Relaxed structures from a DFT study of Ta at the coincidence interface of Mo(110) with Si-terminated 3C-SiC(111)

They can include metastable forms and reference structures, such as a clean host or a free molecule. Learned potentials proposed many of the starting structures, and made any amorphous part.

A periodic cell (C40Mo70Si40), relaxed in r2SCAN with the first 32 atoms held:
150
Lattice="-2.7286 7.7175 0 -10.9142 0 0 0.1092 -0.5503 23.1472" pbc="T T T"
Si -10.949 0.038 20.033
Si -5.492 0.038 20.033
Si -10.917 6.227 20.016
Si -5.46 6.227 20.016
Si -8.182 1.572 20.094
Si -2.725 1.572 20.094
Si -10.912 3.148 20.081
Si -5.455 3.148 20.081
Si -8.202 4.701 20.083
Si -2.745 4.701 20.083
C -7.278 0.025 20.551
C -1.821 0.025 20.551
C -10.006 4.699 20.576
C -4.549 4.699 20.576
C -12.711 6.24 20.667
C -7.254 6.24 20.667
C -10.028 1.592 20.796
C -4.571 1.592 20.796
C -7.26 3.145 20.77
C -1.803 3.145 20.77
Mo -10.318 -0.107 22.623
Mo -4.861 -0.107 22.623
Mo -8.581 2.448 22.64
Mo -3.124 2.448 22.64
Mo -12.339 5.031 22.587
Mo -6.882 5.031 22.587
Mo -7.63 -0.115 22.688
Mo -2.173 -0.115 22.688
Mo -11.343 2.441 22.689
Mo -5.886 2.441 22.689
Mo -9.587 5.02 22.696
Mo -4.13 5.02 22.696
Mo -9.61 1.747 1.707
Mo -4.147 1.746 1.708
Mo -6.872 1.764 1.669
Mo -1.412 1.763 1.674
Mo -10.553 4.313 1.662
Mo -7.813 4.333 1.689
Mo -5.091 4.312 1.66
Mo -2.358 4.331 1.698
Mo -11.46 6.884 1.703
Mo -8.698 6.904 1.705
Mo -5.995 6.884 1.7
Mo -3.238 6.903 1.711
Mo -10.539 0.504 3.916
Mo -7.809 0.492 3.912
Mo -5.074 0.505 3.888
Mo -2.334 0.494 3.932
Mo -11.45 3.069 3.907
Mo -8.719 3.067 3.886
Mo -5.979 3.07 3.892
Mo -3.249 3.076 3.895
Mo -12.354 5.648 3.915
Mo -6.881 5.643 3.881
Mo -9.623 5.653 3.901
Mo -4.158 5.657 3.91
Mo -9.647 1.81 6.14
Mo -6.891 1.82 6.084
Mo -4.161 1.832 6.122
Mo -1.435 1.835 6.136
Mo -10.527 4.389 6.091
Mo -7.807 4.378 6.077
Mo -5.047 4.397 6.097
Mo -2.351 4.405 6.133
Mo -11.438 6.981 6.103
Mo -8.718 6.966 6.101
Mo -5.972 6.991 6.088
Mo -3.247 6.988 6.176
Mo -8.759 3.111 8.23
Mo -6.828 5.708 8.166
Mo -7.839 0.607 8.326
Mo -5.141 0.589 8.339
Mo -11.435 3.147 8.34
Mo -5.95 3.171 8.274
Mo -12.29 5.748 8.333
Mo -9.615 5.737 8.295
Mo -2.384 0.631 8.409
Mo -3.279 3.151 8.351
Mo -4.123 5.761 8.426
Mo -10.578 0.566 8.494
Mo -7.833 4.436 10.169
Mo -6.953 2.171 10.455
Mo -10.49 4.555 10.5
Mo -6.943 6.753 10.478
Mo -4.367 1.71 10.566
Mo -1.838 2.942 10.622
Mo -4.665 4.499 10.587
Mo -13.072 6.086 10.64
Mo -9.774 7.285 10.616
Mo -1.678 -0.117 10.74
Si -8.237 1.442 12.516
Si -10.951 2.98 12.514
Si -10.898 -0.032 12.579
Si -5.468 -0.042 12.592
Si -2.736 1.484 12.595
Si -5.522 3.035 12.571
Si -2.787 4.548 12.554
Si -8.233 4.592 12.573
Si -10.99 6.073 12.567
Si -5.494 6.129 12.587
C -7.309 -0.092 13.158
C -1.817 -0.053 13.2
C -10.01 1.49 13.168
C -4.567 1.506 13.187
C -7.321 3.01 13.179
C -1.842 3.028 13.191
C -10.051 4.544 13.169
C -4.593 4.571 13.168
C -12.774 6.107 13.191
C -7.295 6.135 13.225
Si -7.297 -0.046 15.055
Si -1.829 -0.019 15.075
Si -10.018 1.523 15.058
Si -4.565 1.527 15.079
Si -7.304 3.044 15.066
Si -1.84 3.065 15.07
Si -10.035 4.593 15.057
Si -4.575 4.606 15.066
Si -12.757 6.144 15.071
Si -7.287 6.155 15.091
C -9.106 -0.019 15.654
C -3.642 -0.005 15.672
C -6.385 1.508 15.667
C -0.921 1.528 15.674
C -9.112 3.067 15.676
C -3.655 3.075 15.675
C -11.84 4.604 15.667
C -6.381 4.596 15.665
C -9.106 6.142 15.666
C -3.65 6.15 15.668
Si -9.102 0.009 17.548
Si -3.643 0.014 17.558
Si -6.386 1.547 17.567
Si -0.925 1.556 17.569
Si -9.111 3.1 17.573
Si -3.655 3.102 17.576
Si -11.835 4.634 17.558
Si -6.378 4.63 17.557
Si -9.108 6.173 17.561
Si -3.651 6.176 17.564
C -10.927 6.184 18.125
C -5.47 6.183 18.125
C -10.906 0.017 18.151
C -5.449 0.014 18.153
C -8.205 1.568 18.183
C -2.746 1.573 18.186
C -10.927 3.09 18.183
C -5.472 3.085 18.181
C -8.177 4.638 18.175
C -2.72 4.64 18.176

A periodic cell (C40Mo70Si40Ta), relaxed in r2SCAN with the first 32 atoms held:
151
Lattice="-2.7286 7.7175 0 -10.9142 0 0 0.1092 -0.5503 23.1472" pbc="T T T"
Si -10.949 0.038 20.033
Si -5.492 0.038 20.033
Si -10.917 6.227 20.016
Si -5.46 6.227 20.016
Si -8.182 1.572 20.094
Si -2.725 1.572 20.094
Si -10.912 3.148 20.081
Si -5.455 3.148 20.081
Si -8.202 4.701 20.083
Si -2.745 4.701 20.083
C -7.278 0.025 20.551
C -1.821 0.025 20.551
C -10.006 4.699 20.576
C -4.549 4.699 20.576
C -12.711 6.24 20.667
C -7.254 6.24 20.667
C -10.028 1.592 20.796
C -4.571 1.592 20.796
C -7.26 3.145 20.77
C -1.803 3.145 20.77
Mo -10.318 -0.107 22.623
Mo -4.861 -0.107 22.623
Mo -8.581 2.448 22.64
Mo -3.124 2.448 22.64
Mo -12.339 5.031 22.587
Mo -6.882 5.031 22.587
Mo -7.63 -0.115 22.688
Mo -2.173 -0.115 22.688
Mo -11.343 2.441 22.689
Mo -5.886 2.441 22.689
Mo -9.587 5.02 22.696
Mo -4.13 5.02 22.696
Mo -9.598 1.72 1.702
Mo -6.862 1.738 1.659
Mo -4.137 1.721 1.697
Mo -1.402 1.737 1.665
Mo -10.542 4.288 1.655
Mo -7.803 4.306 1.684
Mo -5.08 4.287 1.656
Mo -2.346 4.306 1.694
Mo -11.451 6.858 1.694
Mo -8.686 6.876 1.697
Mo -5.986 6.856 1.691
Mo -3.227 6.875 1.703
Mo -10.52 0.449 3.897
Mo -7.784 0.438 3.899
Mo -2.316 0.441 3.908
Mo -5.055 0.454 3.87
Mo -11.424 3.016 3.894
Mo -8.698 3.019 3.873
Mo -5.955 3.023 3.877
Mo -3.221 3.025 3.88
Mo -12.321 5.589 3.901
Mo -9.601 5.598 3.894
Mo -6.865 5.591 3.877
Mo -4.135 5.607 3.905
Mo -9.606 1.738 6.107
Mo -6.87 1.751 6.059
Mo -4.134 1.75 6.078
Mo -1.4 1.751 6.112
Mo -10.488 4.304 6.096
Mo -7.762 4.306 6.07
Mo -5.019 4.327 6.081
Mo -2.312 4.316 6.111
Mo -11.422 6.892 6.084
Mo -8.674 6.882 6.089
Mo -5.951 6.903 6.074
Mo -3.212 6.887 6.116
Mo -7.835 0.482 8.239
Mo -5.885 3.061 8.227
Mo -6.777 5.588 8.242
Mo -5.091 0.481 8.271
Mo -2.375 0.481 8.338
Mo -11.368 3.016 8.333
Mo -8.691 3.011 8.28
Mo -3.23 3.079 8.314
Mo -9.51 5.625 8.272
Mo -10.543 0.432 8.424
Mo -12.235 5.565 8.38
Mo -4.067 5.674 8.395
Mo -6.78 1.882 10.327
Mo -7.665 4.197 10.296
Mo -4.123 1.691 10.419
Mo -7.242 6.729 10.522
Mo -10.039 7.148 10.494
Mo -1.634 -0.015 10.642
Mo -9.895 1.622 10.608
Mo -1.874 3.105 10.618
Ta -10.381 4.494 10.569
Mo -4.778 4.566 10.571
Mo -13.003 6.232 10.67
Si -5.61 3.08 12.523
Si -2.849 4.63 12.533
Si -5.547 6.221 12.534
Si -0.057 0.031 12.607
Si -5.574 0.079 12.562
Si -2.819 1.543 12.606
Si -8.193 1.587 12.556
Si -11.025 3.047 12.615
Si -8.281 4.672 12.618
Si -11.04 6.193 12.627
C -4.658 4.642 13.131
C -7.364 0.014 13.223
C -1.875 0.024 13.208
C -10.039 1.553 13.176
C -4.644 1.587 13.218
C -1.913 3.093 13.2
C -10.114 4.633 13.187
C -12.834 6.174 13.203
C -7.36 6.242 13.187
C -7.365 3.124 13.271
Si -4.62 4.66 15.042
Si -7.333 0.022 15.096
Si -1.872 0.031 15.082
Si -10.046 1.572 15.076
Si -4.612 1.585 15.09
Si -7.337 3.12 15.115
Si -1.889 3.118 15.084
Si -10.071 4.65 15.08
Si -12.8 6.194 15.083
Si -7.325 6.225 15.071
C -9.147 0.029 15.673
C -3.679 0.049 15.678
C -6.422 1.569 15.704
C -0.954 1.577 15.674
C -9.154 3.118 15.698
C -3.697 3.132 15.679
C -11.878 4.653 15.675
C -6.413 4.67 15.672
C -9.137 6.195 15.674
C -3.69 6.197 15.667
Si -9.127 0.038 17.56
Si -3.664 0.045 17.56
Si -6.406 1.58 17.585
Si -0.947 1.585 17.572
Si -9.137 3.129 17.587
Si -3.679 3.137 17.577
Si -11.858 4.664 17.564
Si -6.395 4.671 17.56
Si -9.124 6.202 17.567
Si -3.674 6.203 17.564
C -10.944 6.209 18.127
C -5.487 6.214 18.131
C -10.927 0.042 18.154
C -5.465 0.041 18.159
C -8.226 1.594 18.193
C -2.765 1.602 18.186
C -10.949 3.116 18.189
C -5.491 3.118 18.186
C -8.193 4.664 18.178
C -2.739 4.668 18.179

A periodic cell (C40Mo70Si40), relaxed in r2SCAN with the first 32 atoms held:
150
Lattice="-2.7286 7.7175 0 -10.9142 0 0 0.1092 -0.5503 23.1472" pbc="T T T"
Si -10.949 0.038 20.033
Si -5.492 0.038 20.033
Si -10.917 6.227 20.016
Si -5.46 6.227 20.016
Si -8.182 1.572 20.094
Si -2.725 1.572 20.094
Si -10.912 3.148 20.081
Si -5.455 3.148 20.081
Si -8.202 4.701 20.083
Si -2.745 4.701 20.083
C -7.278 0.025 20.551
C -1.821 0.025 20.551
C -10.006 4.699 20.576
C -4.549 4.699 20.576
C -12.711 6.24 20.667
C -7.254 6.24 20.667
C -10.028 1.592 20.796
C -4.571 1.592 20.796
C -7.26 3.145 20.77
C -1.803 3.145 20.77
Mo -10.318 -0.107 22.623
Mo -4.861 -0.107 22.623
Mo -8.581 2.448 22.64
Mo -3.124 2.448 22.64
Mo -12.339 5.031 22.587
Mo -6.882 5.031 22.587
Mo -7.63 -0.115 22.688
Mo -2.173 -0.115 22.688
Mo -11.343 2.441 22.689
Mo -5.886 2.441 22.689
Mo -9.587 5.02 22.696
Mo -4.13 5.02 22.696
Mo -9.607 1.693 1.712
Mo -6.869 1.711 1.667
Mo -4.144 1.693 1.709
Mo -1.41 1.71 1.674
Mo -10.548 4.262 1.664
Mo -7.813 4.278 1.694
Mo -5.09 4.261 1.664
Mo -2.354 4.279 1.703
Mo -11.458 6.831 1.703
Mo -5.998 6.828 1.699
Mo -3.239 6.848 1.712
Mo -8.694 6.85 1.708
Mo -10.539 0.391 3.91
Mo -7.8 0.384 3.915
Mo -5.074 0.399 3.892
Mo -2.338 0.389 3.931
Mo -11.44 2.967 3.913
Mo -8.709 2.962 3.885
Mo -5.968 2.969 3.897
Mo -3.241 2.97 3.898
Mo -12.343 5.536 3.91
Mo -9.618 5.541 3.915
Mo -6.882 5.541 3.901
Mo -4.154 5.551 3.925
Mo -9.637 1.653 6.124
Mo -6.89 1.663 6.099
Mo -4.168 1.67 6.12
Mo -1.432 1.669 6.13
Mo -10.524 4.219 6.109
Mo -7.777 4.22 6.09
Mo -5.037 4.237 6.117
Mo -11.447 6.802 6.105
Mo -8.709 6.801 6.118
Mo -5.977 6.815 6.101
Mo -3.236 6.8 6.141
Mo -2.341 4.228 6.151
Mo -5.103 0.342 8.328
Mo -7.867 0.387 8.279
Mo -8.75 2.893 8.281
Mo -5.923 2.949 8.314
Mo -9.547 5.438 8.313
Mo -6.81 5.466 8.277
Mo -10.584 0.328 8.432
Mo -2.441 0.375 8.351
Mo -11.424 2.881 8.42
Mo -3.263 2.957 8.375
Mo -12.254 5.434 8.406
Mo -4.105 5.573 8.412
Mo -6.878 1.682 10.34
Mo -7.817 4.059 10.307
Mo -10.125 6.772 10.333
Mo -4.217 1.632 10.51
Mo -1.656 -0.032 10.633
Mo -9.986 1.639 10.598
Mo -1.849 3.286 10.635
Mo -4.872 4.556 10.571
Mo -7.381 6.561 10.612
Mo -12.925 6.23 10.692
Si -5.595 0.14 12.546
Si -5.6 3.144 12.519
Si -10.936 3.228 12.478
Si -2.847 4.698 12.549
Si -5.531 6.278 12.531
Si -10.957 0.105 12.576
Si -2.757 1.628 12.571
Si -8.217 1.654 12.554
Si -8.306 4.775 12.615
Si -11.016 6.246 12.608
C -10.049 1.657 13.132
C -1.86 3.18 13.147
C -4.65 4.702 13.132
C -7.366 0.095 13.23
C -1.858 0.088 13.183
C -4.612 1.649 13.159
C -7.357 3.202 13.227
C -10.086 4.733 13.23
C -12.827 6.249 13.188
C -7.345 6.319 13.17
Si -10.046 1.632 15.042
Si -1.858 3.171 15.041
Si -4.611 4.705 15.039
Si -7.326 0.078 15.093
Si -1.86 0.079 15.064
Si -4.591 1.634 15.054
Si -7.331 3.175 15.09
Si -10.059 4.71 15.09
Si -12.789 6.246 15.07
Si -7.318 6.276 15.059
C -9.144 0.083 15.661
C -3.668 0.096 15.659
C -6.404 1.625 15.682
C -0.946 1.624 15.654
C -9.143 3.162 15.689
C -3.675 3.174 15.652
C -11.871 4.702 15.673
C -6.407 4.717 15.661
C -3.683 6.242 15.658
C -9.122 6.252 15.681
Si -3.658 0.074 17.55
Si -9.123 0.068 17.55
Si -6.395 1.613 17.572
Si -0.941 1.614 17.559
Si -9.129 3.153 17.578
Si -3.668 3.161 17.562
Si -11.855 4.692 17.558
Si -6.392 4.699 17.552
Si -9.116 6.235 17.566
Si -3.67 6.231 17.556
C -10.94 6.235 18.125
C -5.483 6.239 18.126
C -10.924 0.067 18.151
C -5.458 0.07 18.158
C -8.217 1.617 18.189
C -2.758 1.625 18.181
C -10.944 3.139 18.184
C -5.482 3.144 18.179
C -8.188 4.687 18.177
C -2.736 4.691 18.175

A periodic cell (C40Mo70Si40Ta), relaxed in r2SCAN with the first 32 atoms held:
151
Lattice="-2.7286 7.7175 0 -10.9142 0 0 0.1092 -0.5503 23.1472" pbc="T T T"
Si -10.949 0.038 20.033
Si -5.492 0.038 20.033
Si -10.917 6.227 20.016
Si -5.46 6.227 20.016
Si -8.182 1.572 20.094
Si -2.725 1.572 20.094
Si -10.912 3.148 20.081
Si -5.455 3.148 20.081
Si -8.202 4.701 20.083
Si -2.745 4.701 20.083
C -7.278 0.025 20.551
C -1.821 0.025 20.551
C -10.006 4.699 20.576
C -4.549 4.699 20.576
C -12.711 6.24 20.667
C -7.254 6.24 20.667
C -10.028 1.592 20.796
C -4.571 1.592 20.796
C -7.26 3.145 20.77
C -1.803 3.145 20.77
Mo -10.318 -0.107 22.623
Mo -4.861 -0.107 22.623
Mo -8.581 2.448 22.64
Mo -3.124 2.448 22.64
Mo -12.339 5.031 22.587
Mo -6.882 5.031 22.587
Mo -7.63 -0.115 22.688
Mo -2.173 -0.115 22.688
Mo -11.343 2.441 22.689
Mo -5.886 2.441 22.689
Mo -9.587 5.02 22.696
Mo -4.13 5.02 22.696
Mo -5.068 4.279 1.648
Mo -9.586 1.713 1.698
Mo -6.849 1.729 1.659
Mo -4.121 1.716 1.693
Mo -1.388 1.731 1.663
Mo -10.527 4.281 1.655
Mo -7.792 4.299 1.684
Mo -2.331 4.3 1.69
Mo -11.435 6.848 1.693
Mo -5.972 6.85 1.691
Mo -8.671 6.868 1.694
Mo -3.213 6.868 1.703
Mo -10.489 0.434 3.89
Mo -7.756 0.425 3.889
Mo -5.028 0.433 3.865
Mo -2.29 0.428 3.905
Mo -11.393 3.001 3.896
Mo -8.671 3.008 3.873
Mo -5.928 3.012 3.876
Mo -3.198 3.011 3.874
Mo -12.292 5.572 3.897
Mo -9.575 5.579 3.897
Mo -6.831 5.572 3.87
Mo -4.104 5.591 3.9
Mo -6.812 1.736 6.04
Mo -9.566 1.715 6.112
Mo -4.089 1.738 6.066
Mo -1.352 1.735 6.099
Mo -10.445 4.289 6.119
Mo -7.729 4.283 6.075
Mo -4.976 4.306 6.082
Mo -2.27 4.295 6.119
Mo -8.615 6.843 6.064
Mo -11.376 6.863 6.077
Mo -5.895 6.867 6.06
Mo -3.166 6.867 6.109
Mo -7.668 0.454 8.145
Mo -4.957 0.434 8.209
Mo -5.832 3.016 8.247
Mo -2.29 0.476 8.289
Mo -8.647 2.96 8.289
Mo -3.167 3.06 8.326
Mo -12.2 5.548 8.349
Mo -6.751 5.517 8.267
Mo -9.465 5.571 8.343
Mo -10.462 0.401 8.427
Mo -11.33 3.014 8.382
Mo -4.036 5.639 8.37
Mo -6.7 1.607 10.274
Mo -4.1 1.594 10.396
Mo -7.672 3.975 10.359
Mo -10.872 7.234 10.407
Mo -1.708 -0.015 10.602
Mo -9.998 1.645 10.61
Mo -1.856 3.196 10.633
Mo -10.248 4.624 10.61
Mo -4.856 4.568 10.566
Mo -2.284 6.09 10.641
Ta -7.492 6.588 10.585
Si -8.25 1.595 12.541
Si -5.645 3.102 12.513
Si -5.577 6.249 12.524
Si -0.113 0.04 12.595
Si -5.685 0.179 12.569
Si -2.855 1.567 12.602
Si -11.045 3.12 12.582
Si -2.902 4.629 12.595
Si -8.334 4.716 12.628
Si -11.068 6.216 12.66
C -4.713 4.665 13.145
C -7.415 6.303 13.141
C -1.919 0.045 13.219
C -10.098 1.588 13.158
C -4.681 1.633 13.233
C -1.937 3.114 13.199
C -7.409 3.151 13.235
C -10.14 4.674 13.215
C -12.879 6.189 13.215
C -7.427 0.054 13.281
Si -7.365 6.259 15.047
Si -1.906 0.049 15.089
Si -7.379 0.052 15.126
Si -10.086 1.593 15.066
Si -4.642 1.613 15.096
Si -7.373 3.145 15.097
Si -1.911 3.133 15.085
Si -10.099 4.679 15.098
Si -4.659 4.678 15.052
Si -12.839 6.212 15.095
C -9.191 0.05 15.686
C -3.713 0.069 15.674
C -6.454 1.6 15.708
C -0.984 1.594 15.678
C -9.183 3.136 15.692
C -3.721 3.155 15.684
C -11.906 4.671 15.682
C -6.454 4.696 15.659
C -9.163 6.222 15.682
C -3.726 6.213 15.677
Si -9.151 0.051 17.566
Si -3.685 0.056 17.559
Si -6.425 1.599 17.587
Si -0.965 1.596 17.575
Si -9.154 3.139 17.585
Si -3.694 3.15 17.579
Si -11.875 4.676 17.568
Si -6.419 4.686 17.554
Si -9.139 6.217 17.571
Si -3.695 6.214 17.569
C -10.959 6.221 18.128
C -5.506 6.224 18.131
C -10.946 0.051 18.159
C -5.481 0.055 18.16
C -8.242 1.605 18.196
C -2.781 1.611 18.187
C -10.963 3.125 18.189
C -5.506 3.133 18.185
C -8.21 4.673 18.178
C -2.754 4.678 18.182

A periodic cell (C40Mo70Si40Ta), relaxed in r2SCAN with the first 32 atoms held:
151
Lattice="-2.7286 7.7175 0 -10.9142 0 0 0.1092 -0.5503 23.1472" pbc="T T T"
Si -10.949 0.038 20.033
Si -5.492 0.038 20.033
Si -10.917 6.227 20.016
Si -5.46 6.227 20.016
Si -8.182 1.572 20.094
Si -2.725 1.572 20.094
Si -10.912 3.148 20.081
Si -5.455 3.148 20.081
Si -8.202 4.701 20.083
Si -2.745 4.701 20.083
C -7.278 0.025 20.551
C -1.821 0.025 20.551
C -10.006 4.699 20.576
C -4.549 4.699 20.576
C -12.711 6.24 20.667
C -7.254 6.24 20.667
C -10.028 1.592 20.796
C -4.571 1.592 20.796
C -7.26 3.145 20.77
C -1.803 3.145 20.77
Mo -10.318 -0.107 22.623
Mo -4.861 -0.107 22.623
Mo -8.581 2.448 22.64
Mo -3.124 2.448 22.64
Mo -12.339 5.031 22.587
Mo -6.882 5.031 22.587
Mo -7.63 -0.115 22.688
Mo -2.173 -0.115 22.688
Mo -11.343 2.441 22.689
Mo -5.886 2.441 22.689
Mo -9.587 5.02 22.696
Mo -4.13 5.02 22.696
Mo -9.627 1.718 1.7
Mo -6.887 1.734 1.661
Mo -4.166 1.717 1.7
Mo -1.43 1.736 1.665
Mo -10.569 4.286 1.654
Mo -7.831 4.303 1.685
Mo -5.109 4.286 1.655
Mo -2.376 4.302 1.691
Mo -11.481 6.854 1.692
Mo -8.716 6.875 1.697
Mo -6.017 6.855 1.692
Mo -3.259 6.876 1.706
Mo -10.576 0.442 3.893
Mo -7.843 0.438 3.9
Mo -2.379 0.441 3.913
Mo -5.114 0.452 3.882
Mo -11.483 3.012 3.895
Mo -8.751 3.011 3.871
Mo -6.013 3.016 3.883
Mo -3.284 3.02 3.884
Mo -12.38 5.588 3.896
Mo -9.661 5.599 3.888
Mo -6.921 5.587 3.875
Mo -4.196 5.602 3.906
Mo -9.691 1.722 6.11
Mo -6.955 1.737 6.082
Mo -4.226 1.748 6.103
Mo -1.489 1.739 6.113
Mo -10.579 4.297 6.071
Mo -7.863 4.3 6.06
Mo -5.103 4.312 6.087
Mo -2.411 4.305 6.11
Mo -11.507 6.891 6.091
Mo -8.78 6.89 6.085
Mo -6.03 6.909 6.076
Mo -3.308 6.88 6.114
Mo -6.928 5.601 8.142
Mo -8.838 2.998 8.233
Mo -5.205 0.502 8.324
Mo -11.486 2.999 8.327
Mo -3.339 3.049 8.342
Mo -6.013 3.08 8.26
Mo -12.399 5.538 8.308
Mo -9.695 5.628 8.257
Mo -10.634 0.422 8.408
Mo -7.926 0.482 8.351
Mo -2.491 0.507 8.369
Mo -4.199 5.683 8.417
Mo -7.91 4.362 10.166
Mo -6.973 2.074 10.389
Mo -10.524 4.562 10.456
Ta -6.816 6.696 10.52
Mo -9.89 1.629 10.581
Mo -4.38 1.675 10.602
Mo -1.901 3.076 10.607
Mo -4.717 4.521 10.586
Mo -12.947 6.224 10.611
Mo -9.7 7.206 10.6
Mo -1.561 0.055 10.671
Si -2.758 4.625 12.527
Si -10.861 0.021 12.6
Si -5.444 0.034 12.601
Si -2.711 1.55 12.591
Si -8.161 1.561 12.578
Si -10.925 3.099 12.559
Si -5.53 3.095 12.562
Si -8.186 4.663 12.573
Si -10.946 6.126 12.581
Si -5.396 6.202 12.625
C -7.278 -0.018 13.159
C -1.761 0.032 13.217
C -9.975 1.566 13.167
C -4.543 1.581 13.19
C -1.814 3.098 13.192
C -10.002 4.626 13.22
C -4.548 4.627 13.174
C -12.736 6.169 13.194
C -7.234 6.218 13.206
C -7.287 3.108 13.253
Si -7.27 0.001 15.064
Si -1.8 0.036 15.092
Si -9.994 1.576 15.07
Si -4.545 1.576 15.08
Si -7.278 3.105 15.106
Si -1.82 3.115 15.074
Si -10.005 4.643 15.088
Si -4.549 4.648 15.07
Si -12.732 6.188 15.076
Si -7.254 6.206 15.083
C -9.085 0.027 15.653
C -3.617 0.043 15.674
C -6.363 1.551 15.68
C -0.895 1.579 15.68
C -9.093 3.109 15.699
C -3.633 3.118 15.68
C -11.82 4.648 15.678
C -6.353 4.651 15.679
C -9.074 6.191 15.672
C -3.628 6.194 15.671
Si -9.089 0.037 17.551
Si -3.629 0.042 17.561
Si -6.371 1.571 17.574
Si -0.911 1.585 17.576
Si -9.1 3.124 17.587
Si -3.642 3.128 17.579
Si -11.824 4.661 17.564
Si -6.362 4.662 17.564
Si -9.09 6.201 17.566
Si -3.637 6.202 17.567
C -10.914 6.208 18.123
C -5.457 6.21 18.128
C -10.894 0.041 18.152
C -5.434 0.038 18.158
C -8.193 1.59 18.188
C -2.734 1.597 18.188
C -10.917 3.114 18.189
C -5.461 3.109 18.182
C -8.164 4.661 18.178
C -2.71 4.663 18.179

A periodic cell (C40Mo70Si40Ta), relaxed in r2SCAN with the first 32 atoms held:
151
Lattice="-2.7286 7.7175 0 -10.9142 0 0 0.1092 -0.5503 23.1472" pbc="T T T"
Si -10.949 0.038 20.033
Si -5.492 0.038 20.033
Si -10.917 6.227 20.016
Si -5.46 6.227 20.016
Si -8.182 1.572 20.094
Si -2.725 1.572 20.094
Si -10.912 3.148 20.081
Si -5.455 3.148 20.081
Si -8.202 4.701 20.083
Si -2.745 4.701 20.083
C -7.278 0.025 20.551
C -1.821 0.025 20.551
C -10.006 4.699 20.576
C -4.549 4.699 20.576
C -12.711 6.24 20.667
C -7.254 6.24 20.667
C -10.028 1.592 20.796
C -4.571 1.592 20.796
C -7.26 3.145 20.77
C -1.803 3.145 20.77
Mo -10.318 -0.107 22.623
Mo -4.861 -0.107 22.623
Mo -8.581 2.448 22.64
Mo -3.124 2.448 22.64
Mo -12.339 5.031 22.587
Mo -6.882 5.031 22.587
Mo -7.63 -0.115 22.688
Mo -2.173 -0.115 22.688
Mo -11.343 2.441 22.689
Mo -5.886 2.441 22.689
Mo -9.587 5.02 22.696
Mo -4.13 5.02 22.696
Mo -9.622 1.733 1.699
Mo -6.884 1.748 1.663
Mo -4.161 1.731 1.699
Mo -1.427 1.749 1.667
Mo -10.567 4.299 1.653
Mo -7.827 4.317 1.685
Mo -5.105 4.299 1.656
Mo -2.373 4.316 1.691
Mo -11.476 6.868 1.692
Mo -8.711 6.889 1.697
Mo -6.011 6.869 1.693
Mo -3.254 6.889 1.705
Mo -10.569 0.47 3.892
Mo -7.838 0.467 3.898
Mo -5.105 0.479 3.883
Mo -2.372 0.468 3.914
Mo -11.476 3.038 3.893
Mo -8.747 3.04 3.872
Mo -6.005 3.042 3.883
Mo -3.278 3.046 3.888
Mo -12.372 5.613 3.898
Mo -9.655 5.627 3.888
Mo -6.914 5.614 3.876
Mo -4.188 5.63 3.908
Mo -9.687 1.768 6.109
Mo -6.943 1.786 6.073
Mo -4.215 1.787 6.111
Mo -1.471 1.78 6.114
Mo -10.564 4.342 6.075
Mo -7.847 4.346 6.059
Mo -2.394 4.343 6.111
Mo -5.097 4.354 6.087
Mo -11.505 6.935 6.083
Mo -8.764 6.933 6.08
Mo -6.022 6.95 6.081
Mo -3.297 6.917 6.119
Mo -8.814 3.068 8.249
Mo -9.69 5.674 8.237
Mo -6.906 5.677 8.156
Mo -7.916 0.569 8.308
Mo -5.21 0.563 8.341
Mo -11.471 3.04 8.332
Mo -6.005 3.14 8.271
Mo -3.324 3.092 8.34
Mo -12.374 5.59 8.316
Mo -10.631 0.46 8.418
Mo -2.463 0.555 8.375
Mo -4.178 5.714 8.415
Mo -7.877 4.493 10.178
Mo -6.961 2.208 10.432
Mo -10.486 4.556 10.466
Mo -6.875 6.776 10.5
Mo -9.874 1.617 10.574
Mo -4.361 1.703 10.564
Mo -1.889 3.044 10.617
Mo -4.668 4.522 10.599
Mo -12.967 6.224 10.609
Ta -9.744 7.274 10.6
Mo -1.6 -0.034 10.688
Si -2.765 4.606 12.523
Si -10.875 -0.011 12.6
Si -5.394 -0.01 12.61
Si -8.166 1.496 12.567
Si -2.718 1.523 12.592
Si -10.927 3.062 12.552
Si -5.503 3.058 12.569
Si -8.189 4.634 12.592
Si -10.967 6.079 12.596
Si -5.454 6.174 12.59
C -7.264 -0.07 13.148
C -1.782 -0.004 13.203
C -9.979 1.527 13.164
C -4.534 1.548 13.213
C -7.286 3.056 13.22
C -1.818 3.072 13.183
C -10.007 4.583 13.219
C -4.563 4.609 13.162
C -12.749 6.14 13.207
C -7.249 6.168 13.255
Si -7.267 -0.024 15.058
Si -1.808 0.01 15.082
Si -9.997 1.552 15.066
Si -4.543 1.554 15.092
Si -7.278 3.073 15.091
Si -1.823 3.094 15.068
Si -10.008 4.618 15.089
Si -4.553 4.632 15.062
Si -12.738 6.167 15.083
Si -7.258 6.179 15.109
C -9.085 0.007 15.651
C -3.618 0.021 15.684
C -6.364 1.528 15.678
C -0.9 1.557 15.672
C -9.092 3.085 15.692
C -3.635 3.103 15.679
C -11.822 4.627 15.677
C -6.355 4.62 15.679
C -9.082 6.167 15.68
C -3.633 6.176 15.672
Si -9.089 0.025 17.55
Si -3.629 0.029 17.566
Si -6.374 1.558 17.574
Si -0.913 1.572 17.571
Si -9.1 3.111 17.584
Si -3.642 3.118 17.578
Si -11.826 4.648 17.564
Si -6.363 4.644 17.565
Si -9.095 6.188 17.57
Si -3.641 6.19 17.567
C -10.917 6.197 18.126
C -5.459 6.196 18.129
C -10.896 0.031 18.15
C -5.436 0.026 18.159
C -8.194 1.579 18.188
C -2.734 1.587 18.188
C -10.917 3.103 18.186
C -5.46 3.096 18.184
C -8.165 4.649 18.178
C -2.711 4.654 18.179
